| Formula | Theory | Remark | Formation energy (against H2O(g), CH4(g) and H2(g)) [eV] |
|---|---|---|---|
| cyclic CCH(O)CH₂CH₂CCHCH₂CH adsorbed on the Ir(111) surface | rev-vdW-DF2 | this method missed its lab check | 6.59 |